Calculated properties

## H3O⁺-assisted cleavage of the V–O bond by HF in water for the VO(OH)2-OVO(OH)2 cluster model of V2O5, 3 further explicit waters, etchant at 1 mol/L, its parts already together, a path on which the metal first binds the new group
ωB97M-V/C-PCM//B3LYP-D4 results
remark: this method missed its lab check; includes the metal's uptake of water; the metal may hold too few waters; forms with a further bridge, which can be much lower, were left out
ΔG(separated reactants → intermediate) at 25 °C, with the bond still intact and a new ligand other than water on the metal: 20.7 kJ mol⁻¹

## amorphous Ga-Zn mixed oxide with a molar Ga-to-Zn ratio of 5:1, O atom (bonded to 2 Ga and 1 Zn; 3.94 Å from the defect) at interstitial H (charge -1; as a hydroxyl; nearest metals Ga at 2.4 Å, Ga at 2.5 Å, Ga at 2.5 Å, Ga at 2.7 Å and Ga at 2.9 Å)
HSE06 on r2SCAN geometries results
remark: such values missed their lab check; a learned potential made the glass; metals trap two of the electrons; includes a lasting rearrangement of the glass
¹⁷O quadrupole coupling constant (C_Q): 5.12 MHz

## germanium dangling bond with two Ge neighbors and one O neighbor, near the interface between Ge(001) and GeO2, 0.9 Å into the Ge from interface 1, total charge 0, reaction: Ge• + HF → Ge-F + H
HSE06 results
remark: one path at one site in one model; the path dips below its end; not checked against measurements
final-state energy relative to the isolated neutral dangling bond and gas-phase HF: 1.55 eV

## CO adsorbed on Rh(211) already carrying 5.6 C adatoms per square nanometre, 1.07 nm² cell
r2SCAN+rVV10//rev-vdW-DF2 results
remark: the same calculation in rev-vdW-DF2 missed its lab check on clean surfaces; the surface itself rearranges; the layer has a lower arrangement that the search missed; the slab's lower magnetic state isn't used
energy of adsorption (negative = exothermic): -2.36 eV
adsorption energy relative to that on the clean surface (positive = destabilized): 0.01 eV

## bare Ir(111) substrate, ordered monolayer of the carboxylic acid C3H6O2 (R-COOH → RCOO* + ½ H2, R = ethyl), 3.93 molecules per nm², 1 per cell
r2SCAN+rVV10 on rev-vdW-DF2 geometries results
remark: not checked against measurements; a thicker slab probably binds a little more strongly
energy of reaction per attached molecule starting from the unfunctionalised substrate and the gas (negative if downhill): -1.07 eV

## cubic Ru1 Ti1 (Pm-3m), osmium diffusing by the vacancy mechanism, on Ti's site, paired with a vacancy of Ti
PBEsol on r2SCAN geometries results
remark: not checked against measurements; an upper bound; activation energies built on it missed their lab check
migration barrier in all three dimensions: 2.98 eV
highest saddle-point energy for solute jumps, relative to the most stable solute–vacancy pair: 1.97 eV

## H interstitial near the Al2SiO5/GaN(0001) interface, 5.0 Å into the amorphous Al2SiO5 from interface 1, the Ga face, (0001), of GaN against Al2SiO5, bonded to 1 O at charge +1, bonded to 1 Si at charge -1
HISS results
remark: one site in one model; a metastable level in HSE06; the H stays a proton, with its electrons on the stack's own atoms; the same calculation in HSE06 missed its lab check
0/-1 trap level above the GaN valence band edge: 1.47 eV

## an extra Na atom in amorphous Ta4N, relaxed from the largest voids, mean over sites
PBEsol on r2SCAN geometries results
remark: the same calculation in r2SCAN missed its lab check; a learned potential made the glass; single hops understate the barrier to diffusion
migration barrier of the lowest-energy single hop, relative to its starting site: 2.00 eV
solution energy at the saddle point of the lowest-barrier hop, relative to bulk Na: 4.54 eV

## formation of the MoCl4(NiPr2)⁺/Cl⁻ ion pair in electron collisions with free MoCl5(NiPr2) molecules
B2GP-PLYP-D3(BJ)//ωB97X-D3(BJ) results
remark: not checked against measurements
thermochemical threshold Eth(0 K): 5.04 eV

## amorphous In-Ga-Zn oxide (In:Ga:Zn = 2:3:1), O atom (bonded to 1 In and 2 Ga; 3.52 Å from the defect) at an O vacancy holding one H (charge -1; as H on metal; the missing O was bonded to 1 In and 2 Ga; nearest metals In at 1.8 Å, Ga at 1.8 Å, Ga at 2.4 Å, Zn at 2.8 Å and In at 2.9 Å)
LAK on r2SCAN geometries results
remark: such values missed their lab check; a learned potential made the glass; metals trap two of the electrons, and in HSE06 such forms are almost never as stable as charge +1
¹⁷O quadrupole coupling constant (C_Q): 5.43 MHz

## hydroxylated bixbyite Y2O3(111) (3.1 bridging OH/nm²) after adsorption of 2.1 HCl/nm², 1.94 nm² cell
r2SCAN+rVV10 results
remark: a rebuilt layer, which a real surface needn't reach; from a provisional projection
avg. ICOHP (O–Y back bonds, intact), before modification, surface O binding 1 added H: -4.30 eV
final-state average ICOHP of the unbroken back bonds to Y of surface O atoms having 1 added H neighbours: -2.56 eV

## monoclinic hafnium(IV) oxide, calcium-hydrogen pair (Ca_Hf–H_i), net spin 0 μB at charge +1 and 1 μB at charge 0, in a metastable form at charge 0
HSE06 results
remark: one charge is never the lowest (negative U)
ΔQ (+1/0): 6.85 amu^½ Å
maximum displacement of any atom between the q = +1 and q = 0 geometries: 1.00 angstrom